First-principles data

- Rh-Cd-Cu compound RhCd3Cu4 (I4/mmm): PBEsol+DMFT largest lasting moment of a d shell in the paramagnet 0.064 μB, largest instantaneous moment of a d shell 1.046 μB, mass enhancement of the quasiparticles 1.056
- V-Re compound V4Re (I4/m): PBEsol+DMFT largest lasting moment of a d shell in the paramagnet 0.201 μB, largest instantaneous moment of a d shell 1.867 μB, mass enhancement of the quasiparticles 1.255
- NiPdPb2O8 (nickel palladium lead oxide) (Imm2): PBEsol+DMFT largest lasting moment of a d shell in the paramagnet 0.039 μB, largest instantaneous moment of a d shell 1.214 μB
- Sr2FeNbO6 (strontium iron niobium oxide) (C2/m), +1.2% uniaxial deformation along [010]: PBEsol+DMFT (remark: not the ground state) largest lasting moment of a d shell in the paramagnet 4.679 μB, largest instantaneous moment of a d shell 4.709 μB
- NiTl2F6 (P-3m1): PBEsol+DMFT largest lasting moment of a d shell in the paramagnet 1.617 μB, largest instantaneous moment of a d shell 1.740 μB
- FeNi3S4 (iron nickel sulfide) (P-43m), under biaxial strain of +1% in the (001) plane: PBEsol+DMFT largest lasting moment of a d shell in the paramagnet 0.635 μB, largest instantaneous moment of a d shell 1.902 μB, mass enhancement of the quasiparticles 1.565
- Mn-Fe-Co-Ni compound Mn3Fe3Co2Ni2 (P4mm), under biaxial strain of -2.25% in the (001) plane: PBEsol+DMFT largest lasting moment of a d shell in the paramagnet 1.550 μB, largest instantaneous moment of a d shell 2.317 μB, mass enhancement of the quasiparticles 2.320
- Pb2CuWO6 (C2/m): PBEsol+DMFT largest lasting moment of a d shell in the paramagnet 0.904 μB, largest instantaneous moment of a d shell 0.967 μB
- ZrTaCoSi2 (zirconium tantalum cobalt silicide) (I-4m2): PBEsol+DMFT largest lasting moment of a d shell in the paramagnet 0.675 μB, largest instantaneous moment of a d shell 1.537 μB, mass enhancement of the quasiparticles 1.554
- Co-Pt-Ni compound CoPt2Ni5 (Cmmm), keeping the CoFe2Ni5 lattice: PBEsol+DMFT largest lasting moment of a d shell in the paramagnet 0.882 μB, largest instantaneous moment of a d shell 1.627 μB, mass enhancement of the quasiparticles 1.800
- Mn-Fe compound MnFe6 (C2/m): PBEsol+DMFT (remark: not the ground state) largest lasting moment of a d shell in the paramagnet 0.630 μB, largest instantaneous moment of a d shell 2.136 μB, mass enhancement of the quasiparticles 1.872
- Cr-Pt-Cu compound Cr2Pt3Cu (P4/mmm): PBEsol+DMFT largest lasting moment of a d shell in the paramagnet 1.302 μB, largest instantaneous moment of a d shell 2.442 μB, mass enhancement of the quasiparticles 2.312
- Co-Ni-Pd compound Co4Ni2Pd3 (Immm): PBEsol+DMFT largest lasting moment of a d shell in the paramagnet 1.564 μB, largest instantaneous moment of a d shell 1.866 μB, mass enhancement of the quasiparticles 4.362
- Co2PdGeSi2 (P4/mmm), at 3 GPa: PBEsol+DMFT largest lasting moment of a d shell in the paramagnet 0.295 μB, largest instantaneous moment of a d shell 1.339 μB, mass enhancement of the quasiparticles 1.509
- Hf3Ta2NbN6 (hafnium tantalum niobium nitride) (P3m1): PBEsol+DMFT largest lasting moment of a d shell in the paramagnet 0.000 μB, largest instantaneous moment of a d shell 1.574 μB, mass enhancement of the quasiparticles 1.007
- VSnS3Se (Pm): PBEsol+DMFT largest lasting moment of a d shell in the paramagnet 0.848 μB, largest instantaneous moment of a d shell 1.918 μB, mass enhancement of the quasiparticles 1.718
- Mo-Au compound MoAu2 (Cmcm): PBEsol+DMFT largest lasting moment of a d shell in the paramagnet 0.302 μB, largest instantaneous moment of a d shell 1.871 μB, mass enhancement of the quasiparticles 1.203
- HNiS2 (Pmn21): PBEsol+DMFT largest lasting moment of a d shell in the paramagnet 0.101 μB, largest instantaneous moment of a d shell 1.096 μB, mass enhancement of the quasiparticles 1.216
- Sc4IrCo (P4/mmm): PBEsol+DMFT largest lasting moment of a d shell in the paramagnet 0.401 μB, largest instantaneous moment of a d shell 1.455 μB, mass enhancement of the quasiparticles 1.214
- BaAl2TiO6 (barium aluminum titanium oxide) (P4/mmm), keeping the BaAl2HfO6 lattice: PBEsol+DMFT largest lasting moment of a d shell in the paramagnet 0.032 μB, largest instantaneous moment of a d shell 1.183 μB
- Fe-Pt compound Fe2Pt7 (Fmmm): PBEsol+DMFT largest lasting moment of a d shell in the paramagnet 2.817 μB, largest instantaneous moment of a d shell 2.984 μB
- RuCo2NiAl2 (P3m1): PBEsol+DMFT largest lasting moment of a d shell in the paramagnet 0.338 μB, largest instantaneous moment of a d shell 1.433 μB, mass enhancement of the quasiparticles 1.607
- Fe-Ir-Co compound FeIr2Co (Pmmn), under biaxial strain of +1% in the (001) plane: PBEsol+DMFT largest lasting moment of a d shell in the paramagnet 1.401 μB, largest instantaneous moment of a d shell 2.201 μB, mass enhancement of the quasiparticles 2.241
- Co-Cu compound CoCu (P-3m1), at 15 GPa: PBEsol+DMFT largest lasting moment of a d shell in the paramagnet 0.605 μB, largest instantaneous moment of a d shell 1.549 μB, mass enhancement of the quasiparticles 1.846